Simulation summary

When Ga on P's site in zinc-blende GaP in F-43m (charge +1, spin 3/2, about Td symmetry, nucleus: P with 4 Ga at 2.34 to 2.37 Å, 3.88 Å from the atom with the most spin, mean of 12 alike) is calculated with PBEsol on HSE06 geometries (remark: the ground state is unsure; the isotropic part lacks core polarization; in a test radical the isotropic part was over 25% off the all-electron value), the isotropic ³¹P hyperfine coupling constant is 16.2 MHz and the dipolar ³¹P hyperfine coupling T (A∥ = A_iso + 2T) is 6.89 MHz.